## rhombohedral lutetium cobalt manganese oxide (LuCoMnO4) (space group R3m, No. 160)
PBE results
volume: 12 Å³ per atom